Calculated properties

The reaction HCl(g) → Cl(surface) + 1/2 H2(g) on initially clean Mo(110) after adsorption of 7.2 Cl atoms per nm² (0.84 nm² cell) was studied in RPBE//r²SCAN+rVV10 (remark: r2SCAN+rVV10 missed its lab check), where its mean energy of reaction for building up this coverage from zero equals -1.47 eV. Within optB88-vdW//rev-vdW-DF2, the reaction cyclo[C(CHCH2)CCHCHCH]* → cyclo[C(CH)CCHCHCH]* + CH2* on Si-terminated IrSi(011) (axes b < a < c) (remark: not checked against measurements) is found to have a reaction energy with each species adsorbed separately of 0.50 eV. Within HSE06 (partly with r²SCAN force constants) + T-matrix and Boltzmann transport, germanium at the silicon position in 3C-carborundum (neutral) (remark: the same calculation in r2SCAN missed its lab check; may not be converged in the phonon mesh) is found to have a defect concentration for a 10% reduction in lattice thermal conductivity at 300 K of 4.8e+18 cm^-3 and a defect concentration for a 50% reduction in lattice thermal conductivity at 300 K of 1e+20 cm^-3. An ordered monolayer of the phosphonic acid C6H7O3P (R-PO(OH)2 → RPO3H* + ½ H2, R = phenyl) on bare W(110) was studied in BEEF-vdW on rev-vdW-DF2 geometries (remark: not checked against measurements; a small difference, which magnifies errors), where its ΔE<sub>rxn</sub> per additional molecule for a coverage change from 3.54 to 4.04 nm⁻² (exothermic if negative) equals -2.2 eV and its ΔE<sub>rxn</sub> per additional molecule for a coverage change from 4.04 to 4.72 nm⁻² (exothermic if negative) equals -2.7 eV. A substitutional iron atom in elemental silicon was studied in HSE06 (remark: a further charge may be stable; this method missed its lab check), where its highest stable defect charge state equals 0.00 e and its lowest stable charge state equals -1 e. Within transition-state theory on PBEsol with r²SCAN+rVV10's prefactor, a single Cu adatom on Ru(0001) under 1.5% of biaxial tension (remark: not checked against measurements; only a scale, as the barrier is under 3 kT) is found to have a hopping rate per path in the easiest direction at 400 °C of 2e+11 s⁻¹. Within ωB97M-V/SMD//B3LYP-D4 with no outer waters, the aqueous conversion of [MoF(OH)4(H2O)]⁻ (distorted octahedral, triplet) to [MoOF(OH)2(H2O)]⁻ (trigonal bipyramidal, singlet) (balanced by liquid water) (remark: not checked against measurements) is found to have a standard-state Gibbs free energy change (25 °C) of 20.1 kJ mol⁻¹. Within rev-vdW-DF2, CHCCHC on O-precovered Ir(111) (5.8 O/nm²) (1.03 nm² cell) is found to have a d(C_ads–Ir_surf), shortest of 1.98 Å, a longest C-C bond length in the adsorbate of 1.44 Å and an intra-adsorbate C–H bond length of 1.09 Å. The initial uptake of bis(cyclopentadienyl)cobalt after the inhibitor (dimethylamino)trimethylsilane (100 Pa; a layer with a one-molecule gap in each cell wherever it stays) on bare Co(0001) vs. a-SiO<sub>2</sub> (4.1 OH/nm²) (precursor at 10 Pa) was studied in transition-state theory on rev-vdW-DF2//r²SCAN+rVV10 (no better than guessing on published processes) (remark: this method missed its lab check on sticking probabilities; first steps on ideal surfaces, not a film's selectivity; one patch of a glass that a learned potential made; the slab has a lower form; this approach missed its lab check on selectivity; uptake on Co(0001) may be too high; uptake on SiO2 may be too high), where its log10 uptake rate on Co(0001) minus log10 uptake rate on SiO<sub>2</sub> at 150 °C equals 17.0 and its log10 uptake rate on Co(0001) minus log10 uptake rate on SiO<sub>2</sub> at 250 °C equals 14.8. Within rev-vdW-DF2, a pair of O-on-S defects facing each other across a suspended 2H-MoS<sub>2</sub> monolayer (remark: not checked against measurements) is found to have an E<sub>f</sub>(q=0), references O<sub>2</sub> gas and α-S of -2.85 eV. Within r²SCAN + T-matrix, a vacancy on In's site in zinc-blende InP (F-43m) (charge -3) (remark: not checked against measurements; the defect's scattering is probably a little low; a weak resonance can come from the cell's size; the change in the bonds probably reaches beyond the atoms calculated; a lower structure may have been missed; this charge state may not be the stable one) is found to have a phonon frequency at the scattering resonance of 3.0 THz. O interstitial defect in a low-density amorphous InGaZnO<sub>4</sub> network (5.53 g cm⁻³) (at a site where it rests at charge 0 as a peroxide ion, with O bonded to Zn at 2.00 Å, In at 2.12 Å, Zn at 2.35 Å, In at 2.64 Å, and O bonded to In at 2.09 Å, Fermi level at the conduction band minimum, against ½O2) was studied in HSE06 (relaxed in HSE06) (remark: a learned potential made the glass; not checked against measurements, and a related check on crystals missed; one site in one model), where its E<sub>f</sub> (q = 0) equals 1.05 eV and its E<sub>f</sub> (q = -2) equals -2.02 eV. Within harmonic transition-state theory on rev-vdW-DF2, the elementary step MoO<sub>2</sub>(NH)Br* → MoO<sub>2</sub>(HBr)N* on β-Mo<sub>2</sub>N(001) with Mo/N termination (remark: this method missed its lab check on barriers; the program warned about an electronic state; a reactant or product has no intact minimum) is found to have a 200 °C forward rate constant, log10(k/s⁻¹) of -10.5, a 300 °C forward rate constant, log10(k/s⁻¹) of -6.3 and a 400 °C forward rate constant, log10(k/s⁻¹) of -3.3. Within r²SCAN+rVV10, HI adsorbed on amorphous HfO2 with 6.7 OH per nm² (coverage 0.84 per nm², intact) (remark: one small patch, and a learned potential made the glass; at best metastable, as a reacted form is lower in r2SCAN+rVV10) is found to have a minimum non-bonding separation of adsorbate I from surface Hf of 3.85 Å and a maximum change in I–H bond length upon adsorption of 0.010 Å. Within HSE06 + Boltzmann transport with a constant mean free path, WCoB (tungsten cobalt boride) (Pnma, No. 62) (r2SCAN structure, axes b < a < c) (remark: the same calculation in r2SCAN missed its lab check) is found to have a low-field ordinary Hall constant at 295 K for a field applied along the a direction (positive if hole-like) of 4.48 ×10⁻¹⁰ m³/C, an initial slope dρ_H/dB of the ordinary Hall resistivity for B ∥ b at 295 K (negative if electron-like) of 9.33 ×10⁻¹⁰ m³/C, a R<sub>H</sub> (ordinary, B → 0, B ∥ c, T = 295 K, negative if electron-like) of -13.3 ×10⁻¹⁰ m³/C and a direction-averaged ordinary low-field Hall coefficient R<sub>H</sub> at 295 K (negative for electrons) of 0.155 ×10⁻¹⁰ m³/C. Within B2GP-PLYP-D3(BJ)//ωB97X-D3(BJ), the gas-phase ion-pair formation e⁻ + SiMe3(OEt) → SiMe2(OEt)⁺ + CH3⁻ + e⁻ (remark: not checked against measurements) is found to have a thermochemical threshold E<sub>th</sub>(0 K) of 9.77 eV.